Simulation summary

Compound & Symmetry & Case & Functional & Remark & Result \\
\hline
TaTi$_{5}$ & P6/mmm & - & optB88-vdW & - & density of states within about 0.2 eV of the Fermi level 1.204 states/eV per atom \\
Co$_{3}$AgCu$_{3}$ & Imm2 & - & GGA-PBEsol & - & lattice constant a 2.569 Å; lattice constant b 3.452 Å; lattice constant c 18.53 Å; density 9.605 g/cm³; mean distance to the nearest neighbour 2.461 Å \\
CSi$_{3}$ & P$\bar{4}$m2 & - & r²SCAN & - & density 2.726 g/cm³; mean distance to the nearest neighbour 2.090 Å; lattice constant a 3.450 Å; lattice constant c 9.852 Å; mean distance from the C site to its 4 nearest neighbours 1.993 Å \\
VCu3 & Fm-3m & - & DFT-LDA & - & density of states within about 0.2 eV of the Fermi level 0.518 states/eV per atom; mean Fermi velocity 2.891 10⁵ m/s \\
Al2PSb & Ama2 & - & r²SCAN & - & volume 24.7 Å³ per atom \\
VZnHgGa & I4/mmm & - & r²SCAN & - & density 10.23 g/cm³; mean distance to the nearest neighbour 2.719 Å; lattice constant a 7.795 Å; lattice constant c 8.263 Å \\
BiNbO4 & C2/c & - & TM & - & hole mass (harmonic mean over directions) 0.730 m_e \\
Ba$_{5}$AgZn$_{4}$ & P4/mmm & - & r²SCAN & - & lattice constant a 4.053 Å; lattice constant c 20.66 Å; density 5.166 g/cm³; mean distance to the nearest neighbour 3.528 Å \\
FeAu$_{2}$In & Pmmm & - & PBEsol+SOC & - & net magnetic moment 0.00 μB per atom \\
Sr$_{2}$Ni$_{4}$Si$_{3}$ & I$\bar{4}$m2 & on the lattice of Sr2Pt4Si3 & DFT-LDA & - & net magnetic moment 0.06 μB per atom \\
SrTiIrAl & F$\bar{4}$3m & - & GGA-PBEsol & without LO-TO splitting & highest zone-center phonon frequency 277 cm⁻¹ \\
CsSe$_{3}$ & P$\bar{1}$ & +2.4% uniaxial strain along [001] & r²SCAN & doubtful & hole mass (harmonic mean over directions) 2.702 m_e \\